First-principles data

near-interfacial silicon vacancy in a SiO2/Si0.75Ge0.25 heterostructure ((110) orientation, Si0.75Ge0.25 strained in plane to match silicon), in the Si0.75Ge0.25, 8.7 Å away from interface 1, site bonded to 3 germanium and 1 silicon atoms; r2SCAN (remark: one site in one model; the same calculation in HSE06 missed its lab check); transition level above valence band of Si0.75Ge0.25 (0/-1): 0.34 eV